Calculated properties

| Compound | Symmetry | Case | Method | Result |
|---|---|---|---|---|
| Sr2Au4AgSn3 | P-4m2 | +2% biaxial strain in the (001) plane | hybrid DFT (HSE06) | density of states N(E) averaged over approximately E_F ± 0.2 eV 0.296 states/eV per atom; strain-induced change in total energy 3.691 meV/atom; mean in-plane stress (negative in compression) 1.219 GPa |
| PoSe2 | R-3m | - | rev-vdW-DF2 | calculated min. direct gap 0.196 eV |
| ScHfRuIn | P4mm | - | PBEsol+DMFT | largest lasting magnetic moment of any d shell in the paramagnetic regime 0.049 μB; largest instantaneous d-shell moment m_inst 1.470 μB; m*/m_band 1.035 |
| Ag2ZnSnS4 | Aem2 | - | hybrid DFT (HSE06) | calculated band gap 1.3 eV |
| LaRuCrSi2 | I-4m2 | - | DFT (PBEsol) | unit cell dimension a 4.109 Å; c-axis length 10.23 Å; theoretical density 6.692 g cm⁻³; average nearest-neighbour interatomic distance 2.558 Å |
| Si2CN4 | Aea2 | under biaxial strain of -4.5% in the (010) plane | mBEEF | calculated min. direct gap 5.087 eV |
| Y3MnAl3Si2 | P-62m | - | optPBE-vdW | magnetization M 0.2 μ_B/atom |
| MnCo3 | P63/mmc | - | DFT (PBEsol) | atomic volume 10 Å^3/atom |
| NiAuZn10 | Imm2 | - | PET-OMat-S (machine-learned potential) | K_0 93 GPa |
| Ti2RuNiP2 | I-42d | - | hybrid DFT (HSE06) | E_f -1.0 eV per atom |
| Pd5AgSe | P4/mmm | - | DFT (r2SCAN) | density of states N(E) averaged over approximately E_F ± 0.2 eV 0.448 states/eV per atom |
| CaCoNi3O8 | R-3m | - | rev-vdW-DF2 | density of states N(E) averaged over approximately E_F ± 0.4 eV 0.585 states/eV per atom; spin polarisation near the Fermi level 30.35 %; highest spin moment of any atom 0.207 μB |